Formula & System & Theory & Remark & Excess energy of the equally strained parent bulk over the zero-strain bulk monoclinic polymorph (P21/c) [meV per cation] \\
\hline
free-standing HfO2 slab (parent phase: polar orthorhombic Pca21, orientation: (011), cation layers: 8) & polar axis along c, under +3% biaxial strain, clean surfaces labeled by the as-cut polarization & HSE06 on r2SCAN+rVV10 geometries & not checked against measurements & 132.7 \\